First-principles data

C (Fd-3m), F on C's site, neutral, 1 unpaired electron
functional: GGA-PBEsol
remark: its small supercell probably lowers the symmetry; from a small supercell, whose images affect the defect strongly
d(F–C) for the 4th nearest C atom: 2.01 angstrom
k$_{stretch}$(F–C) for the 4th nearest C: 7.4 eV/Å²